rhombohedral MnB₂GeO₆ (space group R3̄), neutral Vac_O defect, 40-atom supercell, elemental reference states | r2SCAN meta-GGA | E_f 5.76 eV
ScGe, (001)-oriented film, roughly 10 Å in thickness, outermost Sc sites occupied by Y | DFT-LDA | work function φ 3.01 eV
tetragonal Sc₄AsSe₄ (space group I4/m) | r2SCAN meta-GGA | V/N 22.5 Å³/atom
orthorhombic Mo₂S₃Te (space group Pmc2₁) | rVV10 | compression modulus 50 GPa
orthorhombic SrBi₂S₄ (space group Cmcm), As_S defect (next to 4 Bi), 6.25% As doping | OFR2 | total spin moment per cell 1 Bohr magnetons | highest spin moment of any atom 0.338 Bohr magnetons
RuPt4Pd (space group P4/mmm), (110) surface, 5.8 Å film | r2SCAN+D3(BJ) | specific surface energy 2.71 J m⁻²
rhombohedral Ba₂RhNi (space group R3m), neutral Vac_Ni defect, simulation box of 28 atoms | DFT (PBEsol) | density of states within about 0.4 eV of the Fermi energy 0.996 states/eV per atom | spin polarisation of the electronic states near the Fermi level -0.10 % | total spin moment per cell 2.475 Bohr magnetons | highest spin moment of any atom 0.062 Bohr magnetons
trigonal Fr₂ThI₆ (space group P3̄m1), (101̄0) facet, slab thickness = 7.3 Å | TASK | ionisation energy 5.92 eV